Computed values

Task: estimate the HSE06 result for Tl$_3$VO$_4$ [No. 44].
Answer: formation enthalpy -1.5 eV per atom

Task: estimate the TM result for tetragonal Heusler FeRh$_2$Sb (remark: doubtful: it includes the strain energy of another functional's geometry).
Answer: formation enthalpy -0.3 eV per atom